First-principles data

formula	space group	case	functional	remark	result
amorphous SiO2 with 4.1 OH per nm²	-	band of the antisymmetric C-H stretch of CH3 bonded to O (4 modes per cell) at the reacting site after the step O-H* + SiPh(OMe)3 → O-SiPh(OMe)2* + MeOH, 1.5 nm² cell	DFT-PBEsol	such values missed their lab check in r2SCAN+rVV10; one small patch, and a learned potential made the glass; the product may have lower forms	harmonic wavenumber (intensity-weighted mean) 3016 cm-1
otherwise H-covered Si(001)-2×1	-	band of the Si-Cl stretch of Cl bonded to Si (the lower in wavenumber of 2 such; 2 modes per cell) at the reacting site after the step SiH2Cl2(g) → SiH2Cl* + Cl* (at the two atoms of one dimer (bare Si and bare C)), 2.4 nm² cell	r²SCAN+rVV10	the product may have lower forms; less sure, as it couples to atoms that were held	harmonic wavenumber (intensity-weighted mean) 518 cm-1; harmonic wavenumber with D in place of H 516 cm-1
α-Al2O3	R-3c	interstitial H next to interstitial H, charge 0, Ci symmetry, local vibrational mode: the 2nd highest of 5, mainly a rattling of the whole H2 molecule	RPBE at r²SCAN's lattice	-	harmonic wavenumber 1272 cm-1
monoclinic HfO2	P21/c	Ta on Hf's site next to interstitial H, charge 0, C1 symmetry, local vibrational mode: the highest of 3, mainly a stretch of Ta-H	DFT (r2SCAN)	-	harmonic wavenumber 1936 cm-1; harmonic wavenumber (D in place of the defect's H) 1376 cm-1
H/Ge(111)	-	band of the wag of AsH2 bonded to Ge (one mode per cell) at the reacting site after the step AsH3(g) + H* → AsH2* + H2(g) (at a surface Ge atom), cell covering 1.2 square nanometres	r²SCAN+rVV10	the product may have lower forms	harmonic wavenumber 588 cm-1; harmonic wavenumber with D in place of H 424 cm-1
amorphous Si₃N₄ with 4.3 NH₂/nm² and 4.3 NH/nm²	-	band of the N-H stretch of weakly hydrogen-bonded NH bonded to two Si (one mode per cell), cell covering 1.2 square nanometres	rev-vdW-DF2	such values missed their lab check in r2SCAN+rVV10; one small patch, and a learned potential made the glass	harmonic wavenumber 3346 cm-1